Simulation summary

When InGaScAlO6 (space group R3, no. 146) is calculated with optB88-vdW (remark: doubtful: it includes the strain energy of another functional's geometry), the energy of mixing from InGaAl2O6 and InGaSc2O6 in the R3 structure is 19.36 meV/atom.